First-principles data

Formula	Case	Theory	Remark	Bond distance R(Ga–C) [Å]	d_min(Ga_ads–Ta_surf) [Å]	Largest Ga(adsorbate)–Ta(surface) bond distance [Å]	Height z (z = 0 at the top heavy atom of the adsorbate-free surface) [Å]
bare Ta(110) slab	Ga atom (in C2H5Ga; bonded to C, and to 3 Ta of the surface) of reacted GaEt3 (split into C2H5Ga (on Ta), C2H5 (on Ta), C2H4 (on Ta) and H (on Ta)), coverage 0.81 per nm²	r2SCAN+rVV10	other products may be lower	1.97	2.69	2.80	2.1